DFT results

formula; symmetry; system; theory; remark; result
SiHCl₃_ads on iridium (111); -; -; RPBE//rev-vdW-DF2; "the same calculation in rev-vdW-DF2 missed its lab check; some starts fell apart, so it may be short-lived"; "E_ads (negative if bound) 0.41 eV; E_form (ref. HCl(g), SiH₄(g), H₂(g)) -1.74 eV"
amorphous InGaZnO₄ with a low mass density of 5.53 g cm⁻³; -; "O atom (of a hydroxyl; neighbours In at 2.06 Å (which has 5 O), In at 2.10 Å (6 O); H at 0.988 Å; 0.99 Å from the defect) at interstitial H (charge +1; as a hydroxyl; nearest metals In at 2.6 Å, In at 2.6 Å, Ga at 2.8 Å, Zn at 3.1 Å and In at 3.1 Å)"; LAK on r²SCAN geometries; "such values missed their lab check; a learned potential made the glass; includes a lasting rearrangement of the glass; the sign means little, as η is near 1"; "¹⁷O quadrupole coupling constant (C_Q) 5.60 MHz; electric-field-gradient (EFG) asymmetry η 0.97"
gas-phase dissociation Si(NMe2)3(OiPr) → Si(NMe2)2(OiPr) + NMe2; -; -; ωB97M-V//ωB97X-D3(BJ); not checked against measurements; bond dissociation energy (BDE) at 0 K 4.39 eV
thermal ALD of NiAl on Al/Ni-terminated NiAl(110) from Ni(iPr-dad)2, then Al(CH3)3; -; doses: 10 Pa for 2 s then 100 Pa for 10 s, with 5 s purges, iPr-dad: 1,4-diisopropyl-1,4-diazabutadiene; a mean-field microkinetic model on RPBE//rev-vdW-DF2 (worse than guessing on published processes); "this model missed its lab check; the model has no sink for the precursor's carbon, so any that stays limits growth; no growth of NiAl, with solid C favoured; that may be false, as this functional puts deposition too far uphill; not yet steady"; "net Al GPC at 300 °C 0.022 atoms/nm²; net Ni GPC at 300 °C 0.00 atoms/nm²"
substitutionally doped 2H-WS₂ (P63/mmc, As on S, site fraction 6.25%, N_As = 2.3×10²¹ cm⁻³); -; periodically doped bulk layered solid, neutral dopants, cell held at the pristine r2SCAN+rVV10 size and shape, no spin-orbit interaction; LAK on r²SCAN+rVV10 geometries; the same calculation in HSE06 missed its lab check; "computed band gap change of the undoped host at the same hole concentration in a jellium background 0.006 eV; optical mass m_opt with the acceptors replaced by host atoms and jellium at the same hole count 0.857 m0; unscreened plasma energy of the undoped host at the same hole concentration with a jellium background 1.92 eV"
the gas-phase reaction SiCl(CH3)3 + C6H5OH → Si(CH3)3(OC6H5) + HCl; -; "second reactant: a molecular model of a phenolic hydroxyl; surface modeled: an oxidised carbon mask, or a resist"; transition-state theory with Eckart tunneling on r²SCAN-D4//ωB97X-D3(BJ); not checked against measurements; "log10(k_∞/cm³ molecule⁻¹ s⁻¹) at 100 °C -31.0; log10(k_∞/cm³ molecule⁻¹ s⁻¹) at 200 °C -27.8; log10(k_∞/cm³ molecule⁻¹ s⁻¹) at 300 °C -25.7; log10(k_∞/cm³ molecule⁻¹ s⁻¹) at 400 °C -24.2"
molybdenum; Im-3m; isolated 0.63 nm thick (100) slab, 4-atomic-layer slab, ordered N adsorption on the top side at a coverage of 10.1 × 10¹⁴ atoms/cm², conduction along [001] at 300 K; r2SCAN; "not checked against measurements; magnetic here, unlike the bulk, perhaps spuriously; functionals differ widely on its moments"; "ballistic conductance divided by width (G_b/W) 8.20 G₀/nm; area-normalized ballistic conductance 1.01 ×10¹⁵ S/m²; ballistic conductance per unit area normalised by its bulk value 0.818; bulk-normalized conductivity (CRTA, same τ as bulk) 0.468; majority-spin fraction of the ballistic conductance 52 %; ballistic conductance relative to the clean film along the same crystal direction 0.834"
gallium antimonide; F-43m; scandium replacing gallium at the intrinsic stacking fault on the (111) plane, q = 0; HSE06 on r²SCAN geometries; not checked against measurements; ΔE_seg (site adjacent to the fault plane, nearest position, negative = segregation favored) -0.104 eV
reaction Si3H8* → SiH3SiH2* + SiH3* on Si-terminated tetragonal MoSi2(112) precovered with 16.9 Si per nm²; -; surface cell area 1.24 nm²; rev-vdW-DF2; "the layer has a lower arrangement that the search missed; the surface itself rearranges; counts from the reactant's rearranged layer"; "Si–Si separation in the transition state of the bond undergoing scission 2.66 Å; magnitude of the imaginary frequency at the transition state in the rigid-slab approximation 207 cm^-1; net charge on the adsorbate at the saddle point (Bader partitioning) 0.01 e; ZPE(TS) − ZPE(reactant state) -0.05 eV"
pristine (100) surface of TiN; -; "tetrakis(dimethylamido)molybdenum adsorbed on a full inhibitor layer of acetic acid (bound by AcOH → C2H3O2* + ½ H2; 5.6 per nm²), less one molecule per cell,, 1.78 nm² supercell, gas pressure 10 Pa"; transition-state theory on optB88-vdW//r²SCAN+rVV10; "not checked against measurements; its electronic state is in doubt; with estimated vibrations"; log10 θ_eq of the intact molecule at 250 °C, neglecting reactions -2.9
LN; R3c; LiNbO₃-type, uniaxial tension along [10-11], other stress components relaxed; r2SCAN; past the first instability in r2SCAN; σ_true (tension, ε = 9.4%) 10.5 GPa
CHNH on the silicon-terminated PtSi(011) surface, Miller index referred to axes b < a < c; -; -; r²SCAN+rVV10//rev-vdW-DF2; the same calculation in rev-vdW-DF2 missed its lab check; E_form (ref. CH₄(g), NH₃(g), H₂(g)) 1.48 eV
amorphous In-Ga-Zn oxide (In:Ga:Zn = 2:1:3); -; "Zn atom (bonded to 5 O; 3.57 Å from the defect) at an O vacancy holding one H (charge -1; as H on metal; the missing O was bonded to 2 In and 2 Zn; nearest metals Zn at 1.9 Å, In at 1.9 Å, Zn at 2.3 Å, In at 2.6 Å and Zn at 3.7 Å)"; LAK on r²SCAN geometries; "such values missed their lab check; a learned potential made the glass; it may ionize in a larger cell; metals trap two of the electrons, and in HSE06 such forms are almost never as stable as charge +1"; ⁶⁷Zn NQCC (C_Q) 15.3 MHz
gas-phase NO⁺ formation via e⁻ + Fe(CO)₂(NO) → Fe(CO)₂ + NO⁺ + 2e⁻; -; -; ωB97M-V//ωB97X-D3(BJ); "not checked against measurements; the double hybrid and the other functionals disagree; spin-contaminated"; 0 K thermochemical threshold energy 11.28 eV
SiO₂(101) in the α-cristobalite phase functionalized with Si-H groups at 4.9 nm⁻²; -; reaction Si-H* + aniline → Si-NHPh* + H2, 1.63 nm² supercell; optB88-vdW//r²SCAN+rVV10; not checked against measurements; "adsorbed-product state energy with respect to the isolated reactants -0.90 eV; reaction energy from the separated reactants to the separated products -0.82 eV; by-product desorption energy 0.08 eV"
the gas-phase dissociative electron attachment e⁻ + TiCpBr → TiCp + Br⁻; -; -; PBE0-D3(BJ)//ωB97X-D3(BJ); "not checked against measurements; a ground state's spin is unsure"; 0 K thermochemical threshold energy 1.58 eV